SiH2I2 adsorbed on CoSi(100) exposing both Co and Si atoms | detailed balance with unit sticking on r2SCAN+rVV10//rev-vdW-DF2 (remark: the same calculation in rev-vdW-DF2 missed its lab check on binding energies; an adsorbate has partly split; some starts fell apart, so it may be short-lived; the slab's lower magnetic state isn't used) | log10 of the desorption rate constant in s⁻¹ (200 °C): -11.6 | log10 of the desorption rate constant in s⁻¹ (300 °C): -6.7 | log10 of the desorption rate constant in s⁻¹ (400 °C): -3.2
Cl adatom on Mo(321) | detailed balance with unit sticking on RPBE//rev-vdW-DF2 (remark: the same calculation in rev-vdW-DF2 missed its lab check on binding energies) | log10 of the desorption rate constant in s⁻¹ (200 °C): -30.8 | log10 of the desorption rate constant in s⁻¹ (300 °C): -22.9 | log10 of the desorption rate constant in s⁻¹ (400 °C): -17.4
SiH3CH3/NiSi2(111) (Si-terminated) | detailed balance with unit sticking on rev-vdW-DF2 (remark: this method missed its lab check on binding energies) | log10 of the desorption rate constant in s⁻¹ (200 °C): 12.3 | log10 of the desorption rate constant in s⁻¹ (300 °C): 12.6 | log10 of the desorption rate constant in s⁻¹ (400 °C): 12.8
PF3 on Ir(111) | detailed balance with unit sticking on optB88-vdW//rev-vdW-DF2 (remark: the same calculation in rev-vdW-DF2 missed its lab check on binding energies) | log10 of the desorption rate constant in s⁻¹ (200 °C): -3.0 | log10 of the desorption rate constant in s⁻¹ (300 °C): 0.4 | log10 of the desorption rate constant in s⁻¹ (400 °C): 2.8